polar o-HfO<sub>2</sub> with 3.12% of the cations replaced by Ba and 1.56% of the O sites left vacant as compensation, (111) film at -3% biaxial strain, one quasi-random Hf31BaO63 cell by PBEsol (remark: not checked against measurements) -> unit-cell edge length a 5.181 Å, lattice parameter b 4.968 Å, unit-cell parameter c 5.015 Å